Ti-O bond breaking by H₂PO₄⁻(aq) in TiO₂ modeled as a Ti(OH)₃-OTi(OH)₃ cluster, 3 further explicit waters, etchant at 1 mol/L, a path on which the metal first binds the new group
functional: r2SCAN-D4/SMD//B3LYP-D4
remark: this method missed its lab check; includes the metal's uptake of water; the metal may hold too few waters; forms with a further bridge, which can be much lower, were left out
Gibbs energy of the third intermediate relative to the separated reactants (with the bond whole and a new group other than water on the metal, 25 °C): -27.5 kJ/mol
Gibbs energy of the fourth transition state relative to the separated reactants (Ti-O breaks, 25 °C): -0.9 kJ/mol
Gibbs energy of the fourth intermediate relative to the separated reactants (with the bond whole and a new group other than water on the metal, 25 °C): -7.2 kJ/mol
Gibbs energy of the fifth transition state relative to the separated reactants (Ti-O breaks, 25 °C): -2.4 kJ/mol
Gibbs energy of the product complex relative to the separated reactants (25 °C): -11.5 kJ/mol